[PBEsol (partly with r2SCAN force constants) + T-matrix and Boltzmann transport] GaInZnO4 in R3m, No. 160, Hf-for-Zn substitution, modeled as ordered, q = +2 defects at 1E20/cm³, no phonon scattering by electrons or holes (remark: the same calculation in r2SCAN missed its lab check on dopants that give free carriers; the real, disordered material conducts heat much less well): mean phonon-defect scattering rate from the mass change alone (0.5 THz) = 0.018 ns⁻¹, mean phonon-defect scattering rate from the mass change alone (1 THz) = 0.38 ns⁻¹, mean phonon-defect scattering rate from the mass change alone (1.5 THz) = 3.3 ns⁻¹, mean phonon-defect scattering rate from the mass change alone (2 THz) = 49 ns⁻¹, mean phonon-defect scattering rate from the mass change alone (3 THz) = 54 ns⁻¹, mean phonon-defect scattering rate from the mass change alone (4 THz) = 35 ns⁻¹
[optB88-vdW//rev-vdW-DF2] C6H6 adsorbed on the N/Ti-terminated TiN(100) surface (remark: the same calculation in rev-vdW-DF2 missed its lab check): adsorption energy (negative if bound) = -0.77 eV, formation energy (against CH4(g) and H2(g)) = 5.50 eV
[optB88-vdW//rev-vdW-DF2] the reaction MoO2Cl2* + Si* → MoO2Cl* + SiCl* on Mo(110) precovered with 16.9 Si per nm², 1.12 nm² cell (remark: the same calculation in rev-vdW-DF2 missed its lab check on clean surfaces' barriers; the clean surface's value is doubtful): energy of the transition state less that on the clean surface, both relative to the gas = 3.69 eV
[LAK on r2SCAN geometries] a-In–Ga–Zn–O with cation ratio In:Ga:Zn = 1:3:2, O atom (bonded to 1 In and 2 Ga; 2.75 Å from the defect) at an O vacancy holding two H (charge 0; as two H on metals; the missing O was bonded to 2 Ga and 1 Zn; nearest metals Ga at 1.7 Å, Zn at 2.0 Å, Ga at 2.0 Å, Ga at 3.1 Å and In at 3.4 Å) (remark: such values missed their lab check; a learned potential made the glass): quadrupole coupling C_Q of ¹⁷O = 4.82 MHz
[HISS] model 2 of the a-SiO2/a-InGaZnO4 interface with a nearby O vacancy and added S, 1.3 Å into the a-InGaZnO4 from interface 2 (remark: one site in one model; a lower structure may be missing; includes a wider rearrangement of the stack; an unsure charge correction; its depth differs with its charge; not checked against measurements): passivation reaction energy (negative if exothermic) exchanging atoms with orthorhombic S8 (Fermi level at mid-gap of amorphous InGaZnO4) = -1.11 eV, passivation reaction energy (negative if exothermic) from H2S, releasing H2 (Fermi level at mid-gap of amorphous InGaZnO4) = -0.61 eV
[ωB97M-V//ωB97X-D3(BJ)] gas-phase dissociation GaH3(PH3)⁻ (rearranged) → GaH2(PH3)⁻ + H (remark: not checked against measurements): dissociation energy at 0 K = 2.50 eV
[rev-vdW-DF2] bare (111)-oriented Cu2O surface, ordered monolayer of the carboxylic acid C11H5F17O2 (R-COOH → RCOO* + H*, R = 1H,1H,2H,2H-perfluorodecyl, H* on a surface anion), molecules packed at 1.61 per nm², 1 to a cell (remark: this kind of calculation missed its lab check; a non-stoichiometric surface may be more stable; protons moved, so the layer isn't quite the equation's product; includes a rearrangement of the surface; the reference surface relaxed to a lower form): monolayer thickness (from the uncoated surface's top atom to the molecules', not counting H) = 8.4 Å
[PBE0-D3(BJ)//ωB97X-D3(BJ)] reaction MnCl(CO)(g) → Mn(CO)(g) + Cl(g) (remark: not checked against measurements; a ligand is only loosely held, with no true bond): bond dissociation energy at 0 K = 4.48 eV
[ωB97M-V/C-PCM//B3LYP-D4] aqueous-phase Si–Cl bond breaking by F⁻ attack on a Si(SiH3)3–Cl cluster representing silicon after halogen etching, no further explicit waters, etchant at 1 mol/L, direct path with no adduct (remark: this method missed its lab check; with so few waters the separated reactants lie too high, so the etchant seems too reactive): Gibbs energy of the reactant complex relative to the separated reactants (25 °C) = 16.2 kJ/mol, Gibbs energy of the product complex relative to the separated reactants (25 °C) = -118.3 kJ/mol
[ωB97M-V/SMD//B3LYP-D4] hydrolysis of Si(OH)F2–OSiH3 (a cluster mimicking SiO2) at the Si–O bond promoted by NH3(aq), 3 added explicit waters, c(etchant) = 1 mol/L, along the associative path (remark: this method missed its lab check): electronic energy of the reactant complex relative to the separated reactants = -69.8 kJ/mol, electronic energy of the first transition state relative to the separated reactants (Si-O forms and H transfer) = -34.9 kJ/mol, electronic energy of the intermediate relative to the separated reactants (adduct) = -102.6 kJ/mol, electronic energy of the second transition state relative to the separated reactants (Si-O breaks) = -33.0 kJ/mol, electronic energy of the product complex relative to the separated reactants = -62.2 kJ/mol
[DFT (r2SCAN)] a-In–Ga–Zn–O with cation ratio In:Ga:Zn = 5:1:6, O atom (bonded to 4 Zn; 3.41 Å from the defect) at interstitial H (charge +1; as a hydroxyl; nearest metals Zn at 2.3 Å, In at 2.4 Å, In at 2.5 Å, Zn at 2.6 Å and In at 3.0 Å) (remark: such values missed their lab check; a learned potential made the glass): quadrupole coupling C_Q of ¹⁷O = -1.78 MHz, field-gradient asymmetry η = 0.69
[hybrid DFT (HSE06)] oxygen vacancy near the a-HfO2/a-InGaZnO4 interface, 1.0 Å into the amorphous InGaZnO4 from interface 1, total charge +2, reaction: H in the O vacancy + H on a nearby anion → the vacancy + H2 (remark: one path at one site in one model; not checked against measurements): forward barrier = 2.21 eV, reverse barrier = 0.60 eV, reaction energy (final less initial state) = 1.61 eV